Calculated properties

vdW-DF gives NaScO2 in I41/amd an electron effective mass of 0.88 mₑ.
PBE predicts that Sr2ZrTiO6 in Fm-3m has an electron effective mass of 0.62 mₑ.